crystal, symmetry, method, remark, result
carbon diselenide, "C2221, #20", PBEsol, doubtful, "orientationally averaged electronic relative permittivity εr,∞ 12.85; n∞ (orientational average) 3.585"
WRu2Ag, "Cmcm, #63", r2SCAN, -, formation energy from the elements 0.37 eV/atom